{"formula": "amorphous SiO2 (densified) containing one interstitial Ni atom", "case": "charge state +2, averaged over the lowest-energy site in each cell", "xc": "DFT-r2SCAN", "remark": "the glass is a bond-switching model", "Bader charge on the Ni atom [e]": 1.38, "total magnetization [Bohr magnetons]": 2}
{"formula": "Ni interstitial in a-Zr2Al2O7", "case": "charge state +3, averaged over the lowest-energy site in each cell", "xc": "DFT-r2SCAN", "remark": "a learned potential made the glass", "Bader charge on the Ni atom [e]": 1.40, "total magnetization [Bohr magnetons]": 1}
{"formula": "NbSi2", "sg": "#180", "case": "substitutional nickel impurity at the silicon site", "xc": "DFT-r2SCAN", "Bader charge on Ni [e]": -0.43, "Ni magnetic moment [Bohr magnetons]": 0, "Ω_rel [Å3]": 0.1, "minimum Ni-Si distance [angstrom]": 2.45, "minimum Ni-Nb distance [angstrom]": 2.66}